{"compound": "ordered SnS0.5Se0.5", "space_group": "Amm2, #38", "method": "r2SCAN+rVV10", "me* [mₑ]": 0.22}
{"compound": "SnGeSi2O8", "space_group": "Immm", "method": "rSCAN", "remark": "doubtful: it includes the strain energy of another functional's geometry", "formation energy from the elements [eV atom⁻¹]": -2.24}
{"compound": "tetragonal O3W", "space_group": "P4/nmm, #129", "system": "-2% biaxial strain in the (001) plane", "method": "SevenNet-0 (machine-learned potential)", "minimum optical phonon frequency ω_min at the Γ point (imaginary modes negative) [cm^-1]": -126.4}
{"compound": "BiRuO3", "space_group": "R3c", "system": "-3% uniaxial strain along [0001]", "method": "DFT-PBEsol", "a [Å]": 5.778, "lattice parameter c [Å]": 12.04, "density ρ [g cm⁻³]": 10.25, "mean distance to the closest neighbouring atom [Å]": 2.096, "shortest bond length from O to its first coordination sphere [Å]": 2.031, "longest center-to-vertex distance in the O coordination polyhedron [Å]": 2.053}
{"compound": "CTi2", "space_group": "Fd-3m, #227", "method": "GFN1-xTB (tight binding)", "B0 [GPa]": 208}
{"compound": "Cu2InAlO4", "space_group": "C2/m", "method": "DFT-PBEsol", "me* [mₑ]": 0.52}
{"compound": "alpha-cristobalite AlO4P", "method": "DFT-PBEsol", "theoretical band gap [eV]": 5.53, "experimental value": "AlO4P (phase not stated): optical gap 8.1 eV"}
{"compound": "NaTaS3", "space_group": "R3c", "method": "DFT-PBEsol", "formation energy from the elements [eV atom⁻¹]": -0.95}